Simulation summary

| Formula | Symmetry | Theory | Remark | E_f [eV/atom] |
|---|---|---|---|---|
| Ge3HfF10 | Pmmm | DFT-PBEsol | doubtful: it includes the strain energy of another functional's geometry | -2.46 |